Q: What does DD-r2SCAN give for interstitial K in α-quartz SiO2 (P3221) (in its lowest form at each charge) (remark: depends on the cell's size; not checked against measurements)?
A: The relaxation volume for q = +1, E_F at the VBM is 31.8 Å3, the charge-state +1 relaxation volume, Fermi level pinned to the conduction band edge is 52.5 Å3, the change in formation energy per unit tensile biaxial strain in the (001) plane for charge state +1 with the Fermi level at the valence band maximum is -153 meV/%, the rate of change of the formation energy with uniaxial-stress tensile strain along [100], q = +1, Fermi energy at the valence band edge, lowest value over orientations is -84 meV/% and the maximum strain derivative of the defect formation energy over orientations, uniaxial tension along [100], charge state +1, Fermi level at the VBM is -28 meV/%.

Task: estimate the rev-vdW-DF2 result for MoOCl4 adsorbed on Mo(110) precovered with 5.3 Cl per nm² (1.12 nm² cell) (remark: the layer rearranges into a higher form than its reference, and a lower one may exist; it may split as it lands).
Answer: net QTAIM charge on the adsorbate -1.96 e, work-function difference between the surface with and without the adsorbate 0.80 eV and highest-frequency harmonic mode of the adsorbate 475 1/cm